Simulation summary

We ran optB86b-vdW on r²SCAN geometries on solute Cu atoms in MoP (P6̄m2) (rich limits set by the pure elements or spontaneous vacancies, ignoring other compounds) (remark: the same calculation in r2SCAN missed its lab check) and found that its activation energy for P-vacancy-mediated diffusion at equilibrium under Mo-rich conditions, referenced to the most stable site is 3.68 eV and its activation energy for P-vacancy-mediated diffusion at equilibrium under P-rich conditions, referenced to the most stable site is 6.59 eV.